{"compound": "trigonal IrKTe₂", "space_group": "P3̄m1", "method": "r2SCAN", "calculated VBM–CBM gap [eV]": 1.11}